First-principles data

We ran transition-state theory on rev-vdW-DF2//r²SCAN+rVV10 on the reaction O-H* + Hf(MeCp)2Me(OMe) → O-Hf(MeCp)2(OMe)* + CH4 (Hf(MeCp)2Me(OMe) = methoxo(methyl)bis(methylcyclopentadienyl)hafnium) at a full inhibitor layer of trimethoxy(propyl)silane (bound by Si(nPr)(OMe)3 + H* → SiC5H13O2* + CH4O; 2.5 per nm²) on a-HfO<sub>2</sub> with a surface OH coverage of 6.7 per nm² (1.19 nm² surface unit cell, gas-phase pressure of 10 Pa) (remark: not checked against measurements; from a constrained structure, not a true saddle; one patch of a glass that a learned potential made; with estimated vibrations) and found that its log k (base 10, k in s⁻¹) for the surface reaction from the adsorbed state at 250 °C is -36.0.
When the reaction Si2H6(g) → Si2H5* + H* (dissociative adsorption) at the two atoms of the upper terrace's last dimer (bare Si and bare Si) on otherwise H-saturated Si(001)(2×1) containing rebonded SB steps (lateral cell area of 4.73 nm²) is calculated with transition-state theory on r²SCAN+rVV10 (remark: this method missed its lab check on barriers; a bare dimer is flat rather than buckled in some state), the log₁₀ of the first-order rate constant for reaction from the adsorbed state, in s⁻¹, at 800 °C is 10.6 and the log₁₀ of the first-order rate constant for reaction from the adsorbed state, in s⁻¹, at 1000 °C is 10.6.
We ran ωB97M-V/SMD//B3LYP-D4 on the second transition state in the aqueous cleavage of the Si-Ge bond of Si(OSiH3)2(GeH3)-GeH3 (a cluster model of SiGe under its native oxide) by OH⁻ (3 further explicit waters, etchant at 1 mol/L, associative path; at this point: Si-Ge breaks) and found that its WBI of the Si–Ge bond to the leaving group is 0.47, its IAO net charge q(Si) of the central atom is 1.38 e and its charge of the departing Ge atom in the intrinsic atomic orbital basis is -0.18 e.
When the Ni<sub>2</sub>Si(001) surface (space group Pnma) (outer planes as cut: Si/Ni/Ni/Si at depths of 0.0/0.6/1.3/1.9 Å, axes: 5.0 × 3.7 × 7.0 Å) is calculated with r²SCAN+rVV10//rev-vdW-DF2 (remark: not checked against measurements), the surface energy γ (at mid-range chemical potentials) is 2.57 J m-2.
We ran LAK + Boltzmann transport with a constant mean free path on La<sub>5</sub>Cu<sub>4</sub>P<sub>4</sub>O<sub>4</sub>Cl<sub>2</sub> (space group I4/mmm) (cell and coordinates from the r²SCAN meta-GGA) (remark: the same calculation in r2SCAN missed its lab check; may not be converged; so anisotropic that a polycrystal's value can lie far from the mean; numerically unsure, as it hardly conducts in one direction) and found that its Hall carrier density at 295 K from the absolute value of the average Hall coefficient is 0.122 ×10²² cm⁻³.
When cyclo[CCHCH(O)CHCHCH]* + O* → cyclo[CCCH(O)CHCHCH]* + OH* on Ru(10-15) is calculated with harmonic transition-state theory on RPBE//rev-vdW-DF2, the log10 of the site-normalized forward rate constant in s⁻¹ at unit coverages, 200 °C is -0.6, the log10 of the site-normalized forward rate constant in s⁻¹ at unit coverages, 300 °C is 1.9, the log10 of the site-normalized forward rate constant in s⁻¹ at unit coverages, 400 °C is 3.6 and the common logarithm of the rate constant of the back reaction in s⁻¹ per site, at 300 °C and unit coverages is 1.0.
We ran G0W0 from r²SCAN + r²SCAN relaxation energies on Si on F's site in rutile MgF2 (space group P42/mnm) (remark: a charge may not be stable; an unsure finite-size correction; the host's gap may be too narrow; not converged with the cell's size; not checked against measurements) and found that its (-2/-3) CTL above the VBM is 11.43 eV.
When the CH<sub>3</sub>C(O)<sub>2</sub>CHC(CH)O + O → CH<sub>3</sub>C(O)<sub>2</sub>CHC(C)O + OH reaction with all species adsorbed on Mo(110) is calculated with optB88-vdW//rev-vdW-DF2 (remark: the same calculation in rev-vdW-DF2 missed its lab check), the reaction barrier referenced to the separately adsorbed reactants is 1.45 eV.
When SiH<sub>2</sub>N(CH<sub>3</sub>)<sub>2</sub> adsorbed at the (011) face of IrSi with Si termination (axis convention b < a < c) is calculated with optB88-vdW//rev-vdW-DF2 (remark: the same calculation in rev-vdW-DF2 missed its lab check; some starts fell apart, so it may be short-lived), the formation energy referenced to gas-phase CH<sub>4</sub>, NH<sub>3</sub>, SiH<sub>4</sub> and H<sub>2</sub> is -0.91 eV.
When a Ga atom (bonded to 5 O; 2.95 Å from the defect) at an O vacancy holding one H (charge -1; as H on metal; the missing O was bonded to 2 Ga and 2 Zn; nearest metals Ga at 1.3 Å, Zn at 1.8 Å, Zn at 2.1 Å, Zn at 3.2 Å and Zn at 3.4 Å) in Ga-Zn-O in the amorphous phase (Ga:Zn at. ratio 1:1) is calculated with DFT (r2SCAN) (remark: such values missed their lab check; a learned potential made the glass; metals trap two of the electrons, and in HSE06 such forms are almost never as stable as charge +1), the ⁷¹Ga quadrupole coupling constant (C_Q) is 21.0 MHz and the asymmetry η<sub>Q</sub> of the quadrupole coupling tensor is 0.26.
When one Na atom on a free-standing trigonal-prismatic (1H) MoSe<sub>2</sub> monolayer with two adjacent Se top-bottom pairs missing is calculated with rev-vdW-DF2 on r²SCAN+rVV10 geometries (remark: not checked against measurements), the penetration barrier through the sheet from the landing site is 2.24 eV.
We ran PBEsol + Landauer transport on interstitial N at the Σ7 (321)[-111] symmetric tilt grain boundary in CsCl-type RuAl (1.0 solute atoms per nm²) (remark: the same calculation in r2SCAN missed its lab check on pure metals' clean boundaries; may not be converged) and found that its impurity-induced excess boundary resistance (resistance × area) is -0.030 fΩ m², its AR is 1.04 fΩ m², its mean reflection coefficient for electrons is 58.7 % and its Landauer G/A is 0.5647 ×10¹⁵ S/m².